BAl₄As₄Sb [I4̄m2] | LDA | mean atomic volume: 21.5 Å³ per atom
W4S3Se5 [P3m1], -1.2% biaxial strain in the (0001) plane | PET-OMAD-S+D3(BJ) (machine-learned potential) | mean atomic volume: 17.6 Å³ per atom
ordered In₀.₈Al₀.₂Sb [Imm2] | PET-MAD-S 1.6 (machine-learned potential) | min. optical phonon freq. at Γ (imag. as negative): 37.38 cm^-1 | average lattice thermal conductivity at 300 K: 9.783 W/(m·K) | mean phonon thermal conductivity κ_ph at 300 K, excluding phonon-isotope scattering: 9.829 W/(m·K)
ordered Sn₀.₅Ge₀.₅Se₀.₅Te₀.₅ [R3m], (0001) in-plane biaxial strain of -3% | PBEsol | strain energy E_s: 13.43 meV per atom | mean in-plane stress σ_∥ (positive = tensile): -2.773 GPa
Sc₂O₂Se [P3̄m1], -3% axial strain in the [0001] direction | LC-ωPBE | mean atomic volume: 14.0 Å³ per atom
Cd₄MnSe₂Te₃ [Imm2] | PBEsol (remark: not the ground state) | maximum spin magnetic moment on a single atom: 4.329 μ_B
ScRhPt₂ [P4/mmm], -1% axial strain in the [100] direction | PET-OMat-S (machine-learned potential) (remark: without LO-TO splitting) | highest-frequency Γ mode without LO–TO splitting: 234 cm^-1
HfAu₃ [I4/mmm] | HSE06 | mean atomic volume: 18.1 Å³ per atom
Hf₂ZrN [Cmmm], -1.2% axial strain in the [010] direction | MACE-MPA-0 (machine-learned potential) (remark: without LO-TO splitting) | highest-frequency Γ mode without LO–TO splitting: 404 cm^-1
NaClF₆ [R3̄] | LDA (remark: doubtful: it relaxed to a cell whose proportions differ from the given one's by over 8%) | E_f: -1.51 eV per atom
ordered MgAu₂Se₁.₅S₂.₅ [P1] | LDA (remark: doubtful: it includes the strain energy of another functional's geometry) | E_f: -0.47 eV per atom
BaIrNiAg [R3m] | PBEsol+DMFT | long-time d-shell moment in the paramagnet (maximum over sites): 0.222 μ_B | largest equal-time local magnetic moment of any d shell: 1.018 μ_B | quasiparticle mass renormalisation: 1.379